Compound  Case  Functional  ECN(Zr)  Average first-shell bond length of Zr [Å]  ECN(O)  Average first-shell bond length of O [Å]
ZrO2, polar orthorhombic phase (Pca21)  (011)-oriented film, 0% biaxial strain  r²SCAN+rVV10  6.8  2.147  3.4  2.145